At the r2SCAN on r2SCAN+rVV10 geometries level, a surface O atom (bonded to H and Si, and to B of the adsorbate; donating an H bond to O; level with the adsorbate-free surface's top heavy atom) beside intact adsorbed BH3 on α-cristobalite SiO$_2$(101) surface with 4.9 single silanol groups per nm² (coverage 0.61 per nm²) shows a Bader charge of O (ground state) of -1.51 e and a Bader charge of O (with the core hole, counting its charge) of -0.95 e.